Within r²SCAN on r²SCAN+rVV10 geometries, a free-standing (100) slab of polar orthorhombic (Pca21) Hf0.5Zr0.5O2 with 2 cation layers (pristine surfaces, after in-plane lattice relaxation, polar axis [001], Hf and Zr occupying alternate planes, areas and face polarity assigned from the unrelaxed cut) (remark: not checked against measurements; the film left that phase as it relaxed, and what it became depends on the search) is found to have a slab energy in excess of the bulk crystal divided by the total area of both surfaces of 0.827 J m-2, a total energy relative to the bulk m-phase (P21/c) of 713.0 meV per cation and a vacuum level offset ΔE_vac (positive polar face minus negative polar face) of 0.00 eV.
a free-standing (101) slab of polar orthorhombic (Pca21) ZrO2 with 8 cation layers (polar axis [001], H2O-covered surfaces (5 H2O/37 Å² each)) was studied in LDA on r²SCAN+rVV10 geometries (remark: not checked against measurements; includes the effect of the field from its faces' net charge; it may have no barrier to the lower form; only metastable), where its surface excess energy per unit area relative to the parent crystal and gaseous H2O at 0 K, averaged over both sides equals -1.192 J m-2 and its relative energy ΔE taking the bulk m-phase (P21/c) and isolated H2O at 0 K as zero equals -304.7 meV per cation.
Within PBEsol on r²SCAN+rVV10 geometries, a free-standing (111) slab of polar orthorhombic (Pca21) HfO2 with 5 cation layers (P along c, adsorption of 2 OH⁻ on the P+ surface and 2 H⁺ on the P− surface per 45 Å²) (remark: not checked against measurements; includes the effect of the field from its faces' net charge) is found to have a surface excess energy per unit area relative to the parent crystal and gaseous H2O at 0 K, averaged over both sides of 0.765 J m-2, a relative energy ΔE taking the bulk m-phase (P21/c) and isolated H2O at 0 K as zero of 274.3 meV per cation and a H2O adsorption energy per pair of charges placed on the faces, relative to the clean slab (negative if exothermic) of -1.843 eV.